DFT results

DD-r2SCAN run on monoclinic HfO2 (P21/c), defect pair of a H interstitial and a Ta-on-Hf substitution, spin-polarized, total moment 0 μB at charge state 0 and 1 μB at charge state -1 finished: mass-weighted displacement ΔQ between the charge states (0/-1) = 1.81 amu^½ Å, largest displacement of an atom between the charge states (0/-1) = 0.17 Å
HISS run on theta-Al2O3 (C2/m), N-on-O substitution, O site, CN = 3 (Al), d_avg = 1.83 Å, M = 0 μB (q = +3), 1 μB (q = +2) (remark: it has rearranged away from the named sites; the same atoms are lower as another defect) finished: mass-weighted displacement ΔQ between the charge states (+3/+2) = 4.69 amu^½ Å, largest displacement of an atom between the charge states (+3/+2) = 0.71 Å
HISS run on β-Ga2O3 (C2/m), Pd on Ga's site, on the Ga site with 6 O neighbours at a mean 2.00 Å, net spin 0 μB at charge +1 and 1 μB at charge 0 finished: mass-weighted displacement ΔQ between the charge states (+1/0) = 2.00 amu^½ Å, largest displacement of an atom between the charge states (+1/0) = 0.23 Å
HSE run on bixbyite In2O3 (Ia-3), defect pair of a H interstitial and a C-on-O substitution, net magnetization 0 μB (q = +3), 1 μB (q = +2), metastable geometry for q = +3 (remark: it has rearranged away from the named sites; one charge is never the lowest (negative U)) finished: mass-weighted displacement ΔQ between the charge states (+3/+2) = 4.10 amu^½ Å, largest displacement of an atom between the charge states (+3/+2) = 0.39 Å
DD-r2SCAN run on 4H-SiC (P63mc), N on C's site next to O on C's site, on the hexagonal site of C and the quasi-cubic site of C, net spin 1 μB at charge 0 and 0 μB at charge -1, in a metastable form at charge 0 (remark: one charge is never the lowest (negative U); it has rearranged away from the named sites) finished: mass-weighted displacement ΔQ between the charge states (0/-1) = 4.50 amu^½ Å, largest displacement of an atom between the charge states (0/-1) = 0.90 Å
r²SCAN run on Si, defect pair of a C interstitial and substitutional Au, spin-polarized, total moment 0 μB at charge state -1 and 1 μB at charge state -2 (remark: the same atoms are lower as another defect; the spin is unsure; may be a broken-symmetry spin state; one charge would lose its carrier to a band) finished: mass-weighted displacement ΔQ between the charge states (-1/-2) = 1.14 amu^½ Å, largest displacement of an atom between the charge states (-1/-2) = 0.07 Å